formula	space group	system	theory	remark	²⁹Si A-tensor principal component of least magnitude [MHz]	²⁹Si principal hyperfine coupling constant (intermediate in magnitude) [MHz]	largest-magnitude principal value of the ²⁹Si hyperfine tensor [MHz]
α-quartz SiO2	P3_221	Be_Si, charge -1, spin 1/2, about C1 symmetry, nucleus: Si with 4 O at 1.61 to 1.62 Å, 4.25 Å from the atom with the most spin	DFT-HSE06	the isotropic part lacks core polarization	-1.59	-1.61	-2.70
diamond cubic Si	Fd-3m	Ag on Si's site, charge -2, spin 1/2, about C1 symmetry, nucleus: Si with 4 Si at 2.36 to 2.37 Å, 5.84 Å from the atom with the most spin	DFT-HSE06	rough, as it's sensitive to the k-mesh; the isotropic part lacks core polarization	-19.7	-21.3	-31.6
4H-SiC	-	B_C–v_C pair, 4H polytype, charge 0, spin 1/2, on the quasi-cubic site of C and the quasi-cubic site of C, about C1 symmetry, nucleus: Si with 3 C at 1.85 to 1.91 Å, with the most spin	DFT-HSE06	the isotropic part lacks core polarization	-151	-154	-225